Computed values

Crystal & Space group & System & experiment & Method & Remark & Result \\
\hline
ordered Sn$_{0.5}$Ge$_{0.5}$O$_{2}$ & Cmmm & (001) biaxial strain, ε = +2% & - & CHGNet 0.3.0 (machine-learned potential) & - & lowest zone-center optical phonon frequency (negative if imaginary) 110.1 cm⁻¹ \\
Al$_{4}$NPAs$_{2}$ & Cm & under biaxial strain of +3% in the (001) plane, other dimensions fixed & - & r2SCAN+rVV10 & - & theoretical smallest valence-to-conduction band gap at the same k-point 0.173 eV \\
ReTi2WS8 & No. 156 & - & - & PBE+D3(BJ) & - & largest single-site spin moment (m$_{max}$) 0.420 μB \\
Nb$_{5}$As$_{6}$ & P6$_{3}$/mcm & - & - & DFT (PBE) & - & N(E) within ~0.4 eV of E$_{F}$ 0.562 states/eV per atom \\
SnGe$_{2}$N$_{4}$ & Imma & (001) biaxial strain, ε = +0.75% & - & HSE06@PBE & - & theoretical energy band gap 1.41 eV \\
Ba$_{2}$TiTaO$_{6}$ & P4/mmm & (100) biaxial strain, ε = +1% & - & PET-OMat-S (machine-learned potential) & - & volume per atom 13.9 Å^3/atom \\
ordered Cd$_{0.5}$Zn$_{0.5}$Se & P3m1 & (0001) biaxial strain, ε = +1% & - & WC & - & strain energy E$_{s}$ 1.511 meV per atom; avg. in-plane stress (+ = tension) 0.920 GPa \\
LiCuBr$_{2}$ & - & isolated sheet, +0.5% in-plane uniaxial strain perpendicular to the shortest lattice vector & - & DFT (PBE) & doubtful: the reference from which the result counts may be unsound & ionization potential (IP) 5.47 eV \\
ReSSe & P6$_{3}$mc & - & - & DFT (PBE) & - & N(E) within ~0.2 eV of E$_{F}$ 0.714 states/eV per atom \\
TiWCo$_{3}$Al$_{3}$ & P-4m2 & - & - & DFT (PBEsol) & - & enthalpy of formation -0.20 eV per atom \\
HfTiSe4 & P-4m2 & - & - & PET-OMat-S (machine-learned potential) & - & enthalpy of formation -0.88 eV per atom \\
MoSSe & P-3m1 & - & - & optB88-vdW & - & enthalpy of formation -0.84 eV per atom \\
Cu (copper) & - & - & bulk modulus = 131 GPa (approximate) & DFT-LDA & - & bulk modulus K 201 GPa \\
Na$_{12}$Au$_{2}$CuAgO$_{8}$ & Amm2 & (001) biaxial strain, ε = -2% & - & DFT (PBE) & - & conduction-band effective mass 1.07 mₑ \\
PbSiC2 & P-4m2 & - & - & DFT (PBE) & - & reciprocal of the direction-averaged inverse hole effective mass 0.238 mₑ \\
ZrCoAs & P4/nmm & - & - & DFT (PBE) & - & volume per atom 18.0 Å^3/atom \\
Heusler Ru$_{2}$FeSi & - & - & - & SevenNet-l3i5 (machine-learned potential) & - & volume per atom 12.9 Å^3/atom \\
Y$_{2}$TaNbO$_{8}$ & C222 & +1.2% strain applied along the [001] axis & - & DFT (PBE) & - & theoretical smallest valence-to-conduction band gap at the same k-point 2.124 eV \\
CePtBi & F-43m & - & - & DFT (PBE) & doubtful & N(E) within ~0.2 eV of E$_{F}$ 2.451 states/eV per atom; spin polarization P close to the Fermi level 91.40 % \\
Sb$_{2}$O$_{2}$ClBr & - & isolated sheet, +4.8% in-plane uniaxial strain perpendicular to the shortest lattice vector & - & DFT-LDA & - & conduction-band effective mass 0.27 mₑ \\
SnGe$_{2}$Si$_{3}$N$_{8}$ & Pm & (001) biaxial strain, ε = -1.2% & - & DFT (PBEsol) & - & a-axis lattice constant 7.759 Å; lattice parameter b 3.007 Å; c 8.029 Å; density 4.651 g/cm3; ⟨d$_{NN}$⟩ 1.771 Å; minimum distance from N to its nearest neighbors 1.696 Å \\
Sr$_{4}$Pb$_{3}$ & I-43d & - & - & PET-OMat-S (machine-learned potential) & without LO-TO splitting & highest optical phonon frequency at Γ 110 cm⁻¹ \\
BaCd$_{2}$P$_{2}$ & P-3m1 & (11-20) biaxial strain, ε = +1% & - & PET-OMAD-S+D3(BJ) (machine-learned potential) & - & strain energy E$_{s}$ 1.698 meV per atom; avg. in-plane stress (+ = tension) 1.137 GPa \\
Pb$_{2}$ZrHfO$_{6}$ & P4/mmm & - & - & DFT (PBE) & - & enthalpy of formation -2.51 eV per atom \\
BeAl & P-6m2 & at 6 GPa & - & revPBE & - & N(E) within ~0.2 eV of E$_{F}$ 0.365 states/eV per atom; mean Fermi velocity ⟨v$_{F}$⟩ 12.13 10⁵ m/s \\
ordered W$_{0.5}$Mo$_{0.5}$Se$_{2}$ & P-6m2 & (0001) biaxial strain, ε = +1.2% & - & DFT-LDA & - & strain energy E$_{s}$ 4.100 meV per atom; avg. in-plane stress (+ = tension) 2.722 GPa \\
Pd$_{4}$ZnPb & P-6m2 & - & - & optB88-vdW & doubtful: it includes the strain energy of another functional's geometry & enthalpy of formation -0.28 eV per atom \\
FeCo$_{2}$CSn & P4/mmm & sheared by +3.38% between the [001] and [110] axes & - & revTPSS & - & net spin moment 0.55 μB/atom \\
ordered Ge$_{1.5}$Si$_{1.5}$N$_{4}$ & R-3m & -2.4% strain applied along the [0001] axis & - & DFT (PBE) & - & theoretical energy band gap 2.64 eV \\
SnSi$_{2}$ & Cm & - & - & DFT (PBEsol) & - & shortest Sn–X distance (X any atom) 2.548 Å \\
triclinic CaGe$_{2}$O$_{5}$ & - & +1.5% strain applied along the [010] axis & - & DFT (PBE) & - & reciprocal of the direction-averaged inverse hole effective mass 2.991 mₑ; strain energy E$_{s}$ 1.054 meV per atom; σ (uniaxial, tension positive) 2.082 GPa \\
beta′-MoO3 & P21/c & +1% biaxial strain in the (001) plane & - & MACE-MPA-0 (machine-learned potential) & doubtful & strain energy E$_{s}$ 0.454 meV per atom; avg. in-plane stress (+ = tension) 0.513 GPa \\